Q: What does r²SCAN+D3(BJ)-ATM give for In8S3Se3Te2 in Cm?
A: The volume per atom is 30 Å^3/atom.

Task: estimate the HSE06 result for the point defect Li_{Zn} (site 4 of 5) in Mg3S5Se3Zn5 in Pm (1 in every 10 substituted) (remark: doubtful: it includes the strain energy of another functional's geometry).
Answer: substitution energy 1.0 eV

Task: estimate the PBEsol result for the (010) facet of ordered Rb0.2K0.8F in C2/m (film thickness 7.6 Å).
Answer: CBM depth below vacuum 0.8 eV

Q: What does LDA give for the (100) facet of AlCu5Zn2 in I4/mmm (film thickness 9.3 Å) (remark: doubtful)?
A: The DOS near E_F (about ±0.2 eV) is 0.273 states/eV per atom.

Task: estimate the r2SCAN result for the (010) surface of Fe3Ni4 in Immm (8.8 Å film).
Answer: E_vac − E_F 4.5 eV

Task: estimate the sX-LDA result for the (11-20) facet of BiSn2Zn in R3m (film thickness 8.7 Å).
Answer: calculated bandgap 0.0 eV

Q: What does HSE06 give for the (11-20) facet of Cd4S4SeZn in R3m (film thickness 4.1 Å)?
A: The calculated lowest direct bandgap is 3.100 eV.

Q: What does PBEsol give for Co2NiPd4Pt in Pm?
A: The volume per atom is 13 Å^3/atom.

Q: What does SG4 give for CdHg2S2Se4Zn3 in P1?
A: The hole effective mass (harmonic mean over directions) is 0.136 m0 and the enthalpy of mixing ΔH_mix from the Cm end members HgZn2SSe2 and HgCd2SSe2 is 2.334 meV atom⁻¹.

Task: estimate the OFR2 result for NbPd6Cu in P4/mmm.
Answer: DOS near E_F (about ±0.4 eV) 0.758 states/eV per atom

Q: What does WC give for CrHf4N3 in P63/mmc?
A: The DOS near E_F (about ±0.4 eV) is 0.497 states/eV per atom, the spin polarisation near the Fermi level is 5.08 % and the maximum site-projected spin moment is 2.369 μ_B.

Task: estimate the SOGGA result for La5SSe3Tl in Cm.
Answer: E_f -1.7 eV per atom

Task: estimate the PBEsol result for Al2FeLiO6 in C2/m (remark: not the ground state).
Answer: magnetic moment per atom 0.3 μB per atom

Q: What does SG4 give for MgBePbGeP4 in I-4?
A: The elastic stiffness c33 is 99.53 GPa, the elastic stiffness c44 is 47.59 GPa, the largest normal-mode wavenumber at the simulation cell's Brillouin-zone center is 582.4 1/cm, the enthalpy of mixing ΔH_mix from the I-4 end members MgBePb2P4 and MgBeGe2P4 is -14.89 meV atom⁻¹, the isotropic Poisson ratio (VRH) is 0.286 and the aggregate compressional wave velocity V_P is 5.221 km/s.

Task: estimate the HSE06 result for the point defect Ga_{Zn} (next to 4 Te) in ordered ZnS0.2Te0.8 in Cm (1 in every 25 substituted) (remark: doubtful: it includes the strain energy of another functional's geometry).
Answer: substitution energy 1.7 eV

Q: What does r2SCAN give for the (010) surface of YNbN2O in Pmc21 (18.5 Å film)?
A: The E_vac − E_VBM is 5.3 eV.

Task: estimate the r2SCAN result for the (11-20) facet of C3HfNbV in P3m1 (film thickness 9.4 Å).
Answer: mean nearest-neighbour distance 2.068 Å, vertical distance between the film's topmost and bottommost nuclei 7.935 Å and shortest nearest-neighbor distance 1.898 Å

Q: What does r2SCAN give for the (100) surface of Mo2Rh2Pt5 in C2/m (4.1 Å film)?
A: The mean nearest-neighbour distance is 2.576 Å, the vertical distance between the film's topmost and bottommost nuclei is 2.794 Å and the shortest nearest-neighbor distance is 2.533 Å.

Task: estimate the PBEsol result for Al substituting for Sn in stannite Cu2CdSnSe4 in I-42m (1 in 4).
Answer: substitution energy -1.1 eV

Task: estimate the r2SCAN result for Ag3Au in Pmmn.
Answer: volume per atom 17 Å^3/atom

Task: estimate the r2SCAN result for a neutral O vacancy (4-fold site) in CdSnWO6 in P42nm (36-atom cell).
Answer: average outward relaxation of the first-neighbor shell around the defect -0.214 Å and maximum host-atom displacement 0.772 Å

Task: estimate the HISS result for the (10-10) facet of Co3SiTa2 in P63/mmc (film thickness 4.2 Å).
Answer: DOS near E_F (about ±0.2 eV) 0.501 states/eV per atom

Q: What does MS-B86bl give for Ga3MgPt in I4mm?
A: The DOS near E_F (about ±0.2 eV) is 0.333 states/eV per atom.

Q: What does r2SCAN give for CdHgMg2Se4 in Cm?
A: The mean bond length at the Cd site for 4-fold coordination is 2.658 Å and the mean bond length at the Hg site for 4-fold coordination is 2.680 Å.

Task: estimate the r2SCAN result for the neutral point defect Co_{Hf} in Al2Co2HfIr2Mn in P-4m2 (periodic cell with 32 atoms).
Answer: average outward relaxation of the first-neighbor shell around the defect -0.061 Å and maximum host-atom displacement 0.125 Å

Task: estimate the HSE06 result for the (100) facet of C2NTi6 in P42/mnm (film thickness 5.0 Å) (remark: doubtful: it includes the strain energy of another functional's geometry).
Answer: γ_surf 2.9 J m⁻²

Q: What does HSE06 give for Ag2Al5Cu5 in P3m1?
A: The E_f is 0.0 eV per atom.

Task: estimate the r2SCAN result for the (010) surface of K2CdO2 in Pbcn (6.1 Å film) (remark: doubtful: the cells may differ in a second way, such as a distortion that only some of them made, so their differences needn't come from the stated change).
Answer: E_vac − E_VBM 2.6 eV

Q: What does CHGNet 0.3.0 (machine-learned potential) give for the (10-10) facet of Br6CrCs2Li in P-3m1 (film thickness 12.9 Å)?
A: The γ_surf is 0.0 J m⁻².

Task: estimate the rVV10 result for the (111) facet of Ni3Rh in Pm-3m (film thickness 6.2 Å).
Answer: magnetic moment per atom 0.8 μB per atom

Q: What does LDA give for Y3PtZn2 in P-3m1?
A: The DOS near E_F (about ±0.2 eV) is 0.609 states/eV per atom.

Task: estimate the HISS+SOC result for the (100) facet of F5Fr2OV in I4mm (film thickness 6.3 Å).
Answer: calculated bandgap 5.8 eV